Calculated properties

With r2SCAN+rVV10, we obtain for HNMe2 adsorbed on bare amorphous HfO2 (adsorbed without dissociation, 0.84/nm²) (remark: one small patch, and a learned potential made the glass) a min. d(N–Hf), adsorbate N to surface Hf of 2.31 angstrom, a length of the shortest N-H···O H-bond, measured from the adsorbate H atom to the acceptor of 2.24 angstrom, a largest change in d(C–N) from the free to the adsorbed molecule of 0.026 angstrom, a largest change in d(N–H) from the free to the adsorbed molecule of 0.015 angstrom and a largest change in d(C–H) from the free to the adsorbed molecule of -0.010 angstrom.